Simulation summary

Within DFT-r2SCAN, BaMgBiH (P4/nmm) is found to have a G-modulus of 22 GPa and an elastic modulus of 54 GPa.

Within r2SCAN, harmonic, SiTe2 (P21/c) is found to have a r2SCAN wavenumber of the lowest Γ-point optical phonon (negative when imaginary) of 26 1/cm, a max. phonon frequency at q = 0 (r2SCAN, without NAC) of 405 1/cm, a lowest cell-doubling phonon frequency (r2SCAN, negative if imaginary) of 16 1/cm, a largest imaginary phonon frequency (r2SCAN, given as negative, 0 if none) of 0 1/cm, a maximum phonon frequency (r2SCAN) of 408 1/cm and a r²SCAN mean phonon frequency of 169 1/cm.

MgIn2SnO6 (R3) was studied in HSEsol, where its ΔEf equals -1.95 eV per atom.

TlNi4O8 (I4/m) was studied in DFT-r2SCAN, where its density ρ equals 7.25 g/cm3, its cohesive energy Ec equals 4.28 eV per atom and its N(EF) equals 0.35 per eV per atom.

Sr5Bi2O2 (P4/mmm) was studied in r2SCAN+rVV10, where its K0 equals 48 GPa.

Within r2SCAN with independent particles and G0W0's gap, Mg6NbO8 (Pmma) (gap: G0W0, wavelength: 589, thickness: 500) is found to have an abs. coeff. (589 nm) of 0.00 per μm, a maximum theoretical power conversion efficiency (PCE) of a solar absorber layer 500 nm thick of 3.4 % and an ε∞ (IPA) of 3.41.

orthorhombic yttrium tungstate was studied in DFT-r2SCAN, where its density ρ equals 4.27 g/cm3, its energy relative to competing phases equals 17 meV per atom and its cohesive energy Ec equals 6.74 eV per atom. In the lab, it shows a density of 4.4 g/cm³.

LiCu2O3 (C2/m) was studied in DFT-r2SCAN, where its G-modulus equals 49 GPa and its elastic modulus equals 129 GPa.

lead hafnate (I4/m) was studied in DFT-r2SCAN (remark: with spin-orbit coupling), where its energy relative to competing phases equals 99 meV per atom.

SrCa2LaIr (C2/m) was studied in DFT-r2SCAN, where its mean atomic volume equals 36.7 A^3/atom.

Within r2SCAN+U+rVV10, TlPbMn2SeBr5 (P2_1/m) is found to have a mean atomic volume of 27.7 A^3/atom.

Within DFT-HSE06, GaAl4N5 (Imm2) is found to have a calculated minimum vertical gap between the valence and conduction bands of 4.39 eV and a calculated band gap with SOC of 4.36 eV.